Simulation summary

r2SCAN run on Sc2NiGe2 (C2/m) finished: G-modulus = 66.4 GPa, Young's modulus E = 167 GPa, ν = 0.26, crystallographic density Dx = 5.75 g/cm^3, bulk modulus B = 114 GPa, Ranganathan–Ostoja-Starzewski anisotropy index = 0.04
r2SCAN run on InGa12Al6 (R-3m) finished: G-modulus = 19.7 GPa, Young's modulus E = 53.6 GPa, ν = 0.36, crystallographic density Dx = 5.25 g/cm^3, bulk modulus B = 61.9 GPa, Ranganathan–Ostoja-Starzewski anisotropy index = 0.65
r2SCAN+rVV10 run on CdSnSbAs (I212121) finished: G-modulus = 21.9 GPa, Young's modulus E = 57.3 GPa, ν = 0.31, crystallographic density Dx = 5.71 g/cm^3, bulk modulus B = 50.1 GPa, Ranganathan–Ostoja-Starzewski anisotropy index = 0.71
r2SCAN run on Y5Ag4Au (P4/mmm) finished: G-modulus = 31.1 GPa, Young's modulus E = 82.2 GPa, ν = 0.32, crystallographic density Dx = 7.53 g/cm^3, bulk modulus B = 76.3 GPa, Ranganathan–Ostoja-Starzewski anisotropy index = 0.07